According to HSE, Sc on Zr's site next to Ta on Zr's site in monoclinic ZrO2 (P21/c) (charge +1, spin 1/2, about C1 symmetry) has a sum of O atomic spin populations of 1.04 electrons, a sum of Sc atomic spin populations of -0.01 electrons, a sum of Ta atomic spin populations of 0.00 electrons and a sum of Zr atomic spin populations of -0.03 electrons.